Calculated properties

Calculations on NaGa2PTe2 (Amm2, no. 38) with HSEsol yield an E_f of -0.54 eV atom⁻¹. With HSEsol, we obtain for Tl2HfCl6 (Fm-3m) an E_f of -1.65 eV atom⁻¹. Calculations on MnTiF5 (C2/c, no. 15) with r²SCAN+U yield an E_f of -3.33 eV atom⁻¹. With DFT-HSE06, we obtain for Cu4SiAs3P5 (P1, no. 1) an E_f of -0.14 eV atom⁻¹. With r²SCAN+U, we obtain for BaFe2PdO5 (Pmma, no. 51) an E_f of -1.74 eV atom⁻¹. With DFT-r2SCAN, we obtain for Th2IrSi3 (P6/mmm) an E_f of -1.00 eV atom⁻¹. Calculations on TiBe2Si2 (I4/mmm, no. 139) with DFT-PBE yield an E_f of -0.04 eV atom⁻¹. Calculations on BaP3 (C2/m) with DFT-r2SCAN yield an E_f of -0.84 eV atom⁻¹. With optB86b-vdW, we obtain for HfTa3Te6 (Cm, no. 8) an E_f of -0.41 eV atom⁻¹. Calculations on KNiCrF6 (P4/nmm, no. 129) with DFT-PBE yield an E_f of -2.37 eV atom⁻¹. With DFT-r2SCAN, we obtain for CrPu2VO6 (P21/c) an E_f of -3.06 eV atom⁻¹. Calculations on K2PdCl2F2 (Cmmm, no. 65) with DFT-r2SCAN yield an E_f of -2.00 eV atom⁻¹. Calculations on ScNi2Ga (Fm-3m, no. 225) with DFT-r2SCAN yield an E_f of -0.56 eV atom⁻¹. With DFT-r2SCAN, we obtain for V2Se2S (C2/m, no. 12) an E_f of -1.04 eV atom⁻¹. With DFT-PBE, we obtain for cobalt metal (Co) (P-3m1, no. 164) an E_f of 0.01 eV atom⁻¹. Experimentally, Co (β, fcc, Fm-3m) has a formation enthalpy of 0.11 kcal/mol (298 K, relative to α hexagonal Co). With DFT (LDA), we obtain for LaMn12B6 (R-3m, no. 166) an E_f of -0.24 eV atom⁻¹. With DFT-r2SCAN, we obtain for LiOsB (Fdd2) an E_f of -0.20 eV atom⁻¹. Calculations on Hf2SnSe5 (Pmmn, no. 59) with r²SCAN+rVV10 yield an E_f of -1.20 eV atom⁻¹. Calculations on Au12Se2S5 (P2, no. 3) with r²SCAN+D4 yield an E_f of -0.03 eV atom⁻¹. Calculations on Ca2AgBiS4 (P2/c, no. 13) with DFT-r2SCAN yield an E_f of -1.39 eV atom⁻¹. Calculations on NbVS4Cl4 (C2, no. 5) with r²SCAN+rVV10 yield an E_f of -1.17 eV atom⁻¹. Calculations on HfGeF8 (C2/c, no. 15) with r²SCAN+rVV10 yield an E_f of -3.31 eV atom⁻¹. With DFT-r2SCAN, we obtain for KLiF2 (P4/nmm, no. 129) an E_f of -3.05 eV atom⁻¹. Calculations on SmPd2Ge (Pnma, no. 62) with DFT-r2SCAN yield an E_f of -0.93 eV atom⁻¹.